Computed values

At the r²SCAN level, Au at infinite dilution in HfTa$_{5}$C$_{5}$ [C2/m] shows a solution energy of Au of 3.27 eV, a solution energy of Au referenced to its chemical potential at saturation of 3.44 eV and a volume change per Au solute atom of 4.1 Å^3. According to r²SCAN, Au at infinite dilution in FeIr$_{2}$ [Immm] has a solution energy of Au of 0.83 eV, a solution energy of Au referenced to its chemical potential at saturation of 0.83 eV and a volume change per Au solute atom of 3.6 Å^3. According to r²SCAN, Au at infinite dilution in MoSi [P4/nmm] has a solution energy of Au of 1.80 eV, a solution energy of Au referenced to its chemical potential at saturation of 1.80 eV and a volume change per Au solute atom of 3.0 Å^3. At the r²SCAN level, Au at infinite dilution in ScHf$_{5}$N$_{5}$ [C2/m] shows a solution energy of Au of 2.91 eV, a solution energy of Au referenced to its chemical potential at saturation of 3.94 eV and a volume change per Au solute atom of 4.8 Å^3. According to r²SCAN, a dilute Au solute in Co5Si2B [I4/mcm] has a solution energy of Au of 2.17 eV, a solution energy of Au referenced to its chemical potential at saturation of 2.17 eV and a volume change per Au solute atom of 9.7 Å^3. According to r²SCAN, Au at infinite dilution in Ir$_{2}$Si [Pnma] has a solution energy of Au of 1.30 eV, a solution energy of Au referenced to its chemical potential at saturation of 1.30 eV and a volume change per Au solute atom of 3.8 Å^3. At the r²SCAN level, Au at infinite dilution in MgZr$_{5}$N$_{6}$ [C2/m] shows a solution energy of Au of 3.47 eV, a solution energy of Au referenced to its chemical potential at saturation of 3.47 eV and a volume change per Au solute atom of 4.9 Å^3.